DFT results

Formula & Space group & System & Theory & Remark & Electron affinity [eV] & experimental value \\
\hline
Rb4BeP2 & R-3m, No. 166 & (11-20) facet, d_slab = 5.7 Å & PBEsol & - & 1.21 & - \\
Pb2O3 & P21/c & (001) surface, 10.8 Å film & HSE06 & - & 4.31 & - \\
trihafnium tetranitride (Hf3N4) & C2/m, No. 12 & (001) facet, d_slab = 5.4 Å & PBEsol & - & 3.26 & - \\
SnSi2Ge3 & Cmc21 & (110) surface, 7.9 Å film, hydrogen-capped & HSE06 & - & 3.01 & - \\
Al2Si2O7 & - & film with its surfaces parallel to the (010) planes, approximately 12 Å thick, indexed in the unit cell of the ordered structure & PBEsol & - & 2.96 & - \\
silver metagermanate (Ag2GeO3) & Cmc21, No. 36 & (100) facet, d_slab = 4.8 Å & PBEsol & - & 4.35 & - \\
In4NP3 & P3m1 & (11-20) surface, 8.0 Å film & BEEF-vdW & - & 4.63 & - \\
InAl2P2As & I-4m2, No. 119 & (100) facet, d_slab = 6.0 Å & HSE06 & - & 4.74 & - \\
IrSiTe & P21/c, No. 14 & (010) facet, d_slab = 12.5 Å & r2SCAN & - & 4.80 & - \\
FrPbSb & C2/m, No. 12 & (110) facet, d_slab = 8.6 Å & r2SCAN & - & 3.02 & - \\
half-Heusler ZrPdGe & F-43m & (110) surface, 10.8 Å film & r2SCAN & - & 3.93 & - \\
BaMoF6 & R-3 & (11-20) surface, 15.9 Å film & HSE06 & doubtful: the result may owe much to the strain of another method's geometry & 5.45 & - \\
AgAs2 & P21/c, No. 14 & (001) facet, d_slab = 11.6 Å & r2SCAN & - & 4.80 & - \\
AlN & P42/mnm & (110) surface, 16.8 Å film & HLE17 & - & 3.63 & AlN (phase not stated): electron affinity = 1.9 eV (clean surface, approximate) \\
Ga5NPAs3 & Imm2, No. 44 & (100) facet, d_slab = 7.6 Å & optPBE-vdW & - & 4.75 & - \\
FrLuS2 & R-3m, No. 166 & (11-20) facet, d_slab = 4.0 Å & PBEsol & - & 2.24 & - \\
CaPtP & Pmc21, No. 26 & (110) facet, d_slab = 3.8 Å & r2SCAN & - & 1.97 & - \\
Pb3S2Se & Immm, No. 71 & (001) facet, d_slab = 12.7 Å & HISS & - & 3.19 & - \\
CsLiSeO4 & F-43m & (110) surface, 11.5 Å film & HSE06 & - & 1.60 & - \\
ZrMoO4 & Cmmm, No. 65 & (100) facet, d_slab = 6.7 Å & HSE06 & doubtful & 4.45 & - \\
FrZnAs & P-6m2 & (11-20) surface, 10.6 Å film & r2SCAN & - & 2.16 & - \\
anatase TiO2 & I41/amd & (110) surface, 5.3 Å film & HSE06 & - & 3.83 & TiO2 (anatase, I41/amd): electron affinity = 3.9 eV \\
Rb2AsOF5 & I4mm, No. 107 & (100) facet, d_slab = 5.9 Å & r2SCAN & - & 2.05 & - \\
RbAgO2 & Cmcm & (100) surface, 4.6 Å film & r2SCAN+rVV10 & - & 2.13 & - \\